Crystal; System; Functional; Remark; Result
amorphous HfO2 with 6.7 OH per 100 Å² of surface; reaction O-H* + Hf(MeCp)2Me2 → O-Hf(MeCp)2Me* + CH4 (Hf(MeCp)2Me2 = dimethylbis(methylcyclopentadienyl)hafnium), surface cell area 1.19 nm²; HSE06-D3(BJ)//r2SCAN+rVV10; "r2SCAN+rVV10 missed its lab check on barriers; a higher saddle may lie on the way; an approximate top, which may be no true saddle; crowded by its periodic images; one patch of a glass that a learned potential made"; activation energy from the adsorbed state 1.08 eV
pristine Cu(111); trichloro(cyclopentadienyl)hafnium adsorbed, surface cell area 0.88 nm²; optB88-vdW//r2SCAN+rVV10; not checked against measurements; non-dissociative adsorption energy (negative if bound) -0.73 eV